Computed values

At the PET-OMat-S (machine-learned potential) level, MoGa₂SbO₈ (Cmmm) (remark: not the ground state) shows a wavenumber of the lowest-lying optical phonon at the Brillouin zone centre (negative if imaginary) of 108.6 1/cm.

According to MACE-MPA-0 (machine-learned potential), ErZrCo2 (Amm2) has a wavenumber of the lowest-lying optical phonon at the Brillouin zone centre (negative if imaginary) of 108.5 1/cm.

At the HSE06+D3(BJ) level, C₈H₁₂N₄ (P1̄) (at p = 1 GPa) shows a wavenumber of the lowest-lying optical phonon at the Brillouin zone centre (negative if imaginary) of 81.99 1/cm.

According to SevenNet-0+D3(BJ) (machine-learned potential), Cu₂Al₂SiGeSe₈ (C2) has a wavenumber of the lowest-lying optical phonon at the Brillouin zone centre (negative if imaginary) of 51.87 1/cm.